First-principles data

compound	space group	system	method	result
Ti	P6/mmm	-	LDA	bulk resistivity × MFP, basal plane 11.40 10⁻¹⁶ Ω m²; ρ0λ along c 12.70 10⁻¹⁶ Ω m²; E − E_hcp -24.21 meV atom⁻¹
δ-AuSn	P63/mmc	-	PBEsol	bulk resistivity × MFP, basal plane 10.34 10⁻¹⁶ Ω m²; ρ0λ along c 11.99 10⁻¹⁶ Ω m²
NiAs-type BiNi	-	-	PBE	bulk resistivity × MFP, basal plane 8.081 10⁻¹⁶ Ω m²; ρ0λ along c 11.07 10⁻¹⁶ Ω m²
ZrGa3	I4/mmm	with the lattice vectors of TaGa3	PBEsol	bulk resistivity × MFP, basal plane 14.33 10⁻¹⁶ Ω m²; ρ0λ along c 15.02 10⁻¹⁶ Ω m²
α-MoB2	-	with the lattice vectors of TaB2	PBE	bulk resistivity × MFP, basal plane 5.877 10⁻¹⁶ Ω m²; ρ0λ along c 4.694 10⁻¹⁶ Ω m²
β-Sn	-	-	PBE	bulk resistivity × MFP, basal plane 7.914 10⁻¹⁶ Ω m²; ρ0λ along c 9.653 10⁻¹⁶ Ω m²
NiAs-type PtBi	P63/mmc	-	PBE	bulk resistivity × MFP, basal plane 9.161 10⁻¹⁶ Ω m²; ρ0λ along c 12.18 10⁻¹⁶ Ω m²
AgGaTe2	R-3m	-	PBEsol	bulk resistivity × MFP, basal plane 10.77 10⁻¹⁶ Ω m²; ρ0λ along c 12.23 10⁻¹⁶ Ω m²
TaRuN	P4/nmm	-	PBEsol	bulk resistivity × MFP, basal plane 6.586 10⁻¹⁶ Ω m²; ρ0λ along c 23.75 10⁻¹⁶ Ω m²; Poisson's ratio (Hill) 0.280; polycrystalline longitudinal elastic wave velocity vl 6.246 km/s; polycrystalline shear wave velocity 3.454 km/s; ΘD (elastic) 503.4 K
Tl	P63/mmc	P = 4.5 GPa	PBE+D3(BJ)	bulk resistivity × MFP, basal plane 10.94 10⁻¹⁶ Ω m²; ρ0λ along c 7.852 10⁻¹⁶ Ω m²
WSi	P-6m2	-	PBEsol	bulk resistivity × MFP, basal plane 20.94 10⁻¹⁶ Ω m²; ρ0λ along c 13.87 10⁻¹⁶ Ω m²
Zr2Zn	I4/mmm	-	PBEsol	bulk resistivity × MFP, basal plane 8.728 10⁻¹⁶ Ω m²; ρ0λ along c 11.75 10⁻¹⁶ Ω m²
AgBi2	R-3m	on the lattice of AgIn2	PBE	bulk resistivity × MFP, basal plane 6.971 10⁻¹⁶ Ω m²; ρ0λ along c 11.01 10⁻¹⁶ Ω m²
AlCu	P4/nmm	with the lattice vectors of NiCu	PBE	bulk resistivity × MFP, basal plane 6.004 10⁻¹⁶ Ω m²; ρ0λ along c 9.901 10⁻¹⁶ Ω m²
D022 HfAl3	I4/mmm	-	PBE	bulk resistivity × MFP, basal plane 15.03 10⁻¹⁶ Ω m²; ρ0λ along c 16.08 10⁻¹⁶ Ω m²
PtCuAl2	P3m1	-	PBEsol	bulk resistivity × MFP, basal plane 8.990 10⁻¹⁶ Ω m²; ρ0λ along c 9.700 10⁻¹⁶ Ω m²
RhTe	P63/mmc	-	PBEsol	bulk resistivity × MFP, basal plane 11.52 10⁻¹⁶ Ω m²; ρ0λ along c 8.018 10⁻¹⁶ Ω m²
1T-TiSe2	-	-	PBE+D3(BJ)	bulk resistivity × MFP, basal plane 25.16 10⁻¹⁶ Ω m²; ρ0λ along c 50.20 10⁻¹⁶ Ω m²
CoNiSi2	P4/mmm	-	PBE	bulk resistivity × MFP, basal plane 8.208 10⁻¹⁶ Ω m²; ρ0λ along c 10.56 10⁻¹⁶ Ω m²
O3-NaTiS2	-	-	PBE	bulk resistivity × MFP, basal plane 20.34 10⁻¹⁶ Ω m²; ρ0λ along c 165.3 10⁻¹⁶ Ω m²
TiTaGe2	P4/mmm	-	PBE	bulk resistivity × MFP, basal plane 7.198 10⁻¹⁶ Ω m²; ρ0λ along c 9.536 10⁻¹⁶ Ω m²
Cu3Rh	R-3m	-	PBE	bulk resistivity × MFP, basal plane 7.604 10⁻¹⁶ Ω m²; ρ0λ along c 9.003 10⁻¹⁶ Ω m²
kotulskite (PdTe)	P63/mmc	-	PBEsol	bulk resistivity × MFP, basal plane 11.57 10⁻¹⁶ Ω m²; ρ0λ along c 6.826 10⁻¹⁶ Ω m²
Pt3Cu	P-6m2	-	PBEsol	bulk resistivity × MFP, basal plane 4.809 10⁻¹⁶ Ω m²; ρ0λ along c 8.289 10⁻¹⁶ Ω m²
epsilon-HfH2	I4/mmm	-	PBE	bulk resistivity × MFP, basal plane 19.49 10⁻¹⁶ Ω m²; ρ0λ along c 17.95 10⁻¹⁶ Ω m²
3R-TaSe2	-	-	PBE+D3(BJ)	bulk resistivity × MFP, basal plane 11.82 10⁻¹⁶ Ω m²; ρ0λ along c 111.9 10⁻¹⁶ Ω m²
Ga2Cu	P-3m1	with the lattice vectors of Al2Cu	PBE	bulk resistivity × MFP, basal plane 7.209 10⁻¹⁶ Ω m²; ρ0λ along c 12.02 10⁻¹⁶ Ω m²
3R-NbSe2	-	-	PBE+D3(BJ)	bulk resistivity × MFP, basal plane 11.68 10⁻¹⁶ Ω m²; ρ0λ along c 61.25 10⁻¹⁶ Ω m²
ZrVN2	P-6m2	-	PBE	bulk resistivity × MFP, basal plane 14.40 10⁻¹⁶ Ω m²; ρ0λ along c 5.602 10⁻¹⁶ Ω m²
Si-II	-	-	PBE	bulk resistivity × MFP, basal plane 6.252 10⁻¹⁶ Ω m²; ρ0λ along c 6.260 10⁻¹⁶ Ω m²
PtCu	I41/amd	-	PBE	bulk resistivity × MFP, basal plane 14.37 10⁻¹⁶ Ω m²; ρ0λ along c 10.96 10⁻¹⁶ Ω m²
AuCd	P63/mmc	with the lattice vectors of AuSn	PBE	bulk resistivity × MFP, basal plane 13.54 10⁻¹⁶ Ω m²; ρ0λ along c 14.31 10⁻¹⁶ Ω m²